Computed values

| Compound | Space group | Method | Remark | Harmonic average of the effective mass of holes over crystal directions [m_e] |
|---|---|---|---|---|
| ordered Cd0.5Hg0.5S | P-4m2 | PBEsol | doubtful: the gap is so narrow that the bands may be inverted | 0.080 |